DFT-PBEsol gives a film with its surfaces parallel to the (100) planes of SrO2 (about 10 Å thick, with S for the outermost O) a CBM depth below vacuum of 3.4 eV.
DFT-PBEsol predicts that the (100) surface of HfAsP [P4/nmm] (3.6 Å film) has a CBM depth below vacuum of 4.7 eV.